Calculated properties

Q: What does DFT (PBEsol) give for the ordered Mg$_{0.25}$Zn$_{0.75}$Rh(11$\bar{2}$0) surface in R$\bar{3}$m, rhombohedral (6.4 Å thick layer)?
A: The surface energy σ is 1.9 J/m².

Task: estimate the vdW-DF-C09 result for Au at the Ag position (7-fold site) in LaAg$_{8}$Te$_{6}$ in R$\bar{3}$, rhombohedral (1/16 substitution).
Answer: near-Fermi-level density of states (DOS, window half-width ≈ 0.4 eV) 0.392 states/eV per atom

Q: What does r2SCAN+D3(BJ) give for neutral interstitial O in Zr$_{3}$SSe$_{5}$ in P3m1, trigonal (36-atom supercell)?
A: The maximum change in position of a host atom is 0.962 Å.

Q: What does DFT-LDA give for the Hf$_{2}$AlSi$_{2}$(100) surface in Immm, orthorhombic (9.6 Å thick layer)?
A: The workfunction is 4.5 eV.

Task: estimate the hybrid DFT (HSE06) result for Ti$_{3}$SiC in Cmcm, orthorhombic.
Answer: near-Fermi-level density of states (DOS, window half-width ≈ 0.4 eV) 0.442 states/eV per atom

Task: estimate the hybrid DFT (HSE06) result for Ta at the Ti position in inverse spinel dicobalt titanate in Imma, orthorhombic (1/4 substitution) (remark: not the ground state; doubtful).
Answer: calculated largest eigenvalue gap in the neighborhood of the Fermi level 1.440 eV, calculated HOMO-LUMO energy gap ΔE$_{HL}$ 0.473 eV, total magnetic moment per cell 23 μB and maximum site-projected spin moment 2.706 μB

Q: What does BLYP give for the CsAuSe$_{3}$(001) surface in C2/c, monoclinic (7.1 Å thick layer) (remark: doubtful: it includes the strain energy of another functional's geometry)?
A: The surface energy σ is 0.1 J/m².

Task: estimate the rev-vdW-DF2 result for a 2D form of CdSn$_{5}$O$_{6}$ in Pm, monoclinic (layer count 1) (remark: doubtful).
Answer: electron affinity 3.5 eV

Q: What does hybrid DFT (HSE06) give for the CdZn$_{2}$SeTe$_{2}$(100) surface in I$\bar{4}$m2, tetragonal (8.6 Å thick layer)?
A: The calculated band-gap energy is 2.2 eV.

Task: estimate the DFT (PBEsol) result for Cl at the C position in silver tetracyanoborate in P$\bar{4}$3m, cubic (1/12 substitution).
Answer: substitution energy 2.6 eV

Task: estimate the DFT (r2SCAN) result for the MnPt$_{7}$Si$_{2}$(100) surface in I4/mmm, tetragonal (7.9 Å thick layer) (remark: not the ground state).
Answer: workfunction 5.1 eV

Q: What does MACE-MPA-0 (machine-learned potential) give for the V$_{2}$WFe(110) surface in Fm$\bar{3}$m, cubic (10.4 Å thick layer)?
A: The surface energy σ is 2.7 J/m².

Task: estimate the DFT (r2SCAN) result for the Ti$_{3}$MoC$_{4}$(100) surface in I4/mmm, tetragonal (6.4 Å thick layer).
Answer: workfunction 3.8 eV

Task: estimate the DFT-LDA result for CoPt$_{2}$ in Cmcm, orthorhombic.
Answer: near-Fermi-level density of states (DOS, window half-width ≈ 0.2 eV) 1.089 states/eV per atom, spin polarisation near the Fermi level -41.76 % and maximum site-projected spin moment 1.812 μB

Task: estimate the DD-RSH-CAM result for ordered PbS$_{0.75}$Se$_{0.25}$ in P$\bar{1}$, triclinic (remark: doubtful: the k-mesh, or the interpolation on it, may be too coarse).
Answer: calculated largest eigenvalue gap in the neighborhood of the Fermi level 0.573 eV and calculated HOMO-LUMO energy gap ΔE$_{HL}$ 0.573 eV

Task: estimate the DFT-LDA result for CaCu$_{3}$SiGe$_{3}$O$_{12}$ in R$\bar{3}$, rhombohedral (remark: doubtful: it includes the strain energy of another functional's geometry).
Answer: ΔH$_{mix}$ relative to CaCu$_{3}$Ge$_{4}$O$_{12}$ (Im$\bar{3}$) and CaCu$_{3}$Si$_{4}$O$_{12}$ (Im$\bar{3}$) 7.271 meV atom⁻¹

Q: What does DFT (r2SCAN) give for Rb$_{4}$MoS$_{4}$ in P$\bar{4}$3m, cubic?
A: The unit cell dimension a is 6.679 Å.

Task: estimate the DFT (r2SCAN) result for the neutral Ba vacancy in Ba$_{2}$Pd$_{6}$AlB in C2/m, monoclinic (30-atom simulation cell, with respect to the elemental phases).
Answer: E$_{f}$ 3.2 eV

Task: estimate the r2SCAN+D3(BJ) result for Sn at the Sb position in ordered AlAs$_{0.75}$Sb$_{0.25}$ in I$\bar{4}$2m, tetragonal (1/4 substitution) (remark: doubtful: it includes the strain energy of another functional's geometry).
Answer: substitution energy 1.6 eV

Task: estimate the hybrid DFT (HSE06) result for Nb2Ni3 in C2/m.
Answer: near-Fermi-level density of states (DOS, window half-width ≈ 0.4 eV) 0.651 states/eV per atom

As measured, ZnSnAs2 (I-42d) has a transverse speed of sound of 2.49 km/s and a Debye temperature of 271 K (chalcopyrite, calorimetric, 0 K value, low-temperature specific heat).
Task: estimate the DFT (r2SCAN) result for chalcopyrite ZnSnAs2 in I-42d.
Answer: elastic stiffness constant C$_{44}$ 47.61 GPa, Poisson's ratio (Hill) 0.258, aggregate compressional wave velocity V$_{P}$ 4.496 km s⁻¹, polycrystalline transverse sound velocity 2.568 km s⁻¹ and Θ$_{D}$ (elastic) 289.9 K

Task: estimate the r2SCAN+rVV10 result for the neutral Se vacancy (site 2 of 3) in MgZn$_{7}$S$_{5}$Se$_{3}$ in P3m1, trigonal (48-atom simulation cell, with respect to the elemental phases).
Answer: E$_{f}$ 3.6 eV

Task: estimate the DFT (r2SCAN) result for a neutral Sb antisite on the Sc site (site 2 of 3) in Sc$_{5}$Sb$_{4}$Se in Immm, orthorhombic (30-atom supercell).
Answer: near-Fermi-level density of states (DOS, window half-width ≈ 0.4 eV) 0.277 states/eV per atom

Q: What does hybrid DFT (HSE06) give for BaSrZnAl in R3m, rhombohedral?
A: The calculated band-gap energy is 0.0 eV.